Simulation summary

We ran r2SCAN meta-GGA on Zr3NbTi4Si8 (space group Pmm2) (+1.6% biaxial strain in the (001) plane) and found that its D(E) averaged from about 0.4 eV below to about 0.4 eV above E_F is 0.522 states/eV per atom.